DFT results

## CaMgNiGa2 (space group P4/mmm), at 6 GPa
LDA results
density of electronic states g(E) within roughly 0.2 eV on either side of the Fermi level: 0.485 states/eV per atom

## TaCu (space group Pm-3m)
PBEsol results
density of electronic states g(E) within roughly 0.2 eV on either side of the Fermi level: 0.484 states/eV per atom
GH: 39.18 GPa
Young's modulus E in the Hill approximation: 110.5 GPa
elastic stiffness c11: 224.6 GPa
elastic stiffness c12: 195.8 GPa
elastic stiffness c44: 74.47 GPa

## PbSnZn2S4 (space group R3m)
HSE06 results
density of electronic states g(E) within roughly 0.2 eV on either side of the Fermi level: 0.022 states/eV per atom

## Ga3AlN2As2 (space group Pm)
HSE06 results
density of electronic states g(E) within roughly 0.2 eV on either side of the Fermi level: 0.010 states/eV per atom

## Hf2ZrTiN4 (space group C2/m), +2% uniaxial strain along [100], other dimensions held
PBEsol results
density of electronic states g(E) within roughly 0.2 eV on either side of the Fermi level: 0.362 states/eV per atom
total energy per atom referenced to zero strain: 5.740 meV atom⁻¹
axial stress under uniaxial loading (tensile positive): 8.889 GPa

## TaCo (space group P4/mmm), on the lattice of TaPd
HSE12s results
density of electronic states g(E) within roughly 0.2 eV on either side of the Fermi level: 0.633 states/eV per atom
spin polarization ratio near the Fermi energy: 14.03 %
elastic stiffness c11: 285.5 GPa
elastic stiffness c12: 112.9 GPa
elastic stiffness c13: 97.76 GPa
elastic stiffness c33: -71.30 GPa

## SnNbMoS6 (space group P3m1)
PBEsol+SOC results
density of electronic states g(E) within roughly 0.2 eV on either side of the Fermi level: 0.378 states/eV per atom

## MnCr4Al (space group F-43m)
MGGAC results
density of electronic states g(E) within roughly 0.2 eV on either side of the Fermi level: 0.750 states/eV per atom
spin polarization ratio near the Fermi energy: 26.03 %
largest atomic spin magnetic moment: 3.281 Bohr magnetons

## BaCu2O3 (space group Cmmm)
rMS-RPBEl results
density of electronic states g(E) within roughly 0.2 eV on either side of the Fermi level: 0.291 states/eV per atom

## Zr2TiGe (space group Cmcm)
LDA+SOC results
density of electronic states g(E) within roughly 0.2 eV on either side of the Fermi level: 0.882 states/eV per atom

## Mn2B3 (space group Cmcm), no spin
HSE06 results
density of electronic states g(E) within roughly 0.2 eV on either side of the Fermi level: 0.336 states/eV per atom

## Mn4GaC2As (space group P-6m2), at 4.5 GPa
mTASK results
density of electronic states g(E) within roughly 0.2 eV on either side of the Fermi level: 0.343 states/eV per atom
spin polarization ratio near the Fermi energy: 14.85 %
largest atomic spin magnetic moment: 3.109 Bohr magnetons